Calculated properties

Crystal  Space group  Functional  Lowest optical phonon at the zone centre (negative if imaginary) [cm⁻¹]
Ba₂Al₃FeO₈ (barium aluminum iron oxide)  P3, trigonal  PBEsol  -26.94